First-principles data

Cs2MoOBr5 in I4mm, (100) surface, 15.0 Å film; PBEsol; surface energy σ 0.1 J/m²
Mo₃N₂ in R3̄c, no. 167, (101̄1) slab, 8.3 Å slab; r2SCAN+SOC (remark: doubtful: it includes the strain energy of another functional's geometry); surface energy σ 2.2 J/m²
MnCaCsCl₆ in C2, no. 5, (100) slab, 13.8 Å slab; HSE12 (remark: doubtful: it includes the strain energy of another functional's geometry); surface energy σ 0.1 J/m²
SnPb₂S₂Te in P3̄m1, no. 164, (101̄0) slab, 11.1 Å slab; PET-OMat-S (machine-learned potential) (remark: doubtful: the cell's symmetry or starting geometry may have kept it from a lower structure); surface energy σ 0.3 J/m²
Zn₄Cu₂Y₃ in C2/m, no. 12, (001) slab, 15.1 Å slab; HSE12s (remark: doubtful: it includes the strain energy of another functional's geometry); surface energy σ 1.0 J/m²
Sc5Ir4Ga in P4/mmm, (110) surface, 6.8 Å film; SG4 (remark: doubtful: it includes the strain energy of another functional's geometry); surface energy σ 1.9 J/m²
PbLiRbCl₆ in P312, no. 149, (112̄0) slab, 6.6 Å slab; r2SCAN; surface energy σ 0.1 J/m²
AgCu2Sn4 in R-3m, (10-11) surface, 7.4 Å film; PBEsol; surface energy σ 0.7 J/m²
Rb2PdF6 in Fm-3m, (111) surface, 19.8 Å film; PET-MAD-S 1.6 (machine-learned potential); surface energy σ 0.1 J/m²
Ag₅F₄Br in I4/m, no. 87, (100) slab, 11.7 Å slab; HSE06; surface energy σ 0.2 J/m²
Ir4Pt5 in I4/mmm, (100) surface, 16.5 Å film; HSE06 (remark: doubtful: it includes the strain energy of another functional's geometry); surface energy σ 2.2 J/m²
SrAl2Ge2O8 in P-3, (11-20) surface, 8.0 Å film; PBEsol; surface energy σ 1.3 J/m²
Al₂Co₂Ti in R3m, no. 160, (112̄0) slab, 5.5 Å slab; r2SCAN (remark: doubtful: it includes the strain energy of another functional's geometry); surface energy σ 1.6 J/m²
Ni₆Ir₂Mn in P1̄, no. 2, (001) slab, 16.2 Å slab; r2SCAN+rVV10 (remark: not the ground state; doubtful: it includes the strain energy of another functional's geometry); surface energy σ 2.8 J/m²
Sc₆PAs₅ in C2/m, no. 12, (010) slab, 17.1 Å slab; SG4 (remark: doubtful: it includes the strain energy of another functional's geometry); surface energy σ 1.5 J/m²
PdK₂S₂ in Immm, no. 71, (100) slab, 7.2 Å slab; SCAN+rVV10 (remark: doubtful: it includes the strain energy of another functional's geometry); surface energy σ 1.0 J/m²
Zn₄BeSe₃Te₂ in Imm2, no. 44, (100) slab, 6.1 Å slab; PBEsol; surface energy σ 0.4 J/m²
NiPd₂VGe₂ in P4̄m2, no. 115, (001) slab, 6.6 Å slab; r2SCAN (remark: doubtful: it includes the strain energy of another functional's geometry); surface energy σ 0.9 J/m²
Ir₂Nb₂Mg in P4/mbm, no. 127, (100) slab, 3.8 Å slab; PET-OMat-S (machine-learned potential); surface energy σ 2.1 J/m²
Cu₂Ni₂Ru in R3̄m, no. 166, (112̄0) slab, 8.9 Å slab; LDA (remark: doubtful: it includes the strain energy of another functional's geometry); surface energy σ 2.7 J/m²
Au₅Ba in P6/mmm, no. 191, (101̄0) slab, 16.0 Å slab; r2SCAN; surface energy σ 1.0 J/m²
Sc3Pt2Al in Immm, (100) surface, 3.5 Å film; HSE06 (remark: doubtful: it includes the strain energy of another functional's geometry); surface energy σ 1.4 J/m²
UNa₄O₅ in I4/m, no. 87, (001) slab, 6.9 Å slab; N12; surface energy σ 0.5 J/m²
Ag₃Pd in Pmmn, no. 59, (100) slab, 11.6 Å slab; PET-OMat-S (machine-learned potential); surface energy σ 0.8 J/m²